- InAlPAs (space group R3m), -1% biaxial strain in the (0001) plane: DFT (LDA) calculated bandgap energy 0.75 eV